DFT results

With r2SCAN+U, we obtain for Cs$_2$Fe$_4$O$_9$ [P-3m1] a V/N of 17 Å3/atom.

With r2SCAN+U, we obtain for calcite-type FeBO3 [R-3c] a weak magnetisation μ0M of 16.4 mT.